DFT results

Compound  System  Theory  Remark  Core-level V 2p3/2 binding-energy shift (relative to V bonded to 4 O in gaseous VO(OiPr)3) [eV]  Initial-state part of the V 2p3/2 shift (relative to V bonded to 4 O in gaseous VO(OiPr)3) [eV]  Final-state (screening) part of the V 2p3/2 shift (relative to V bonded to 4 O in gaseous VO(OiPr)3) [eV]
α-cristobalite SiO2(101) with 4.9 single silanols per nm²  V atom (in C9H22O4V; bonded to 4 O, and to O of the surface) of the adsorbed product of the step O-H* + VO(OiPr)3 → O-V(OH)(OiPr)3*, coverage 0.61 per nm²  r2SCAN ΔSCF on r2SCAN+rVV10 geometries  not checked against measurements; the product may have lower forms; less sure for a transition metal in a compound  0.90  2.17  -1.27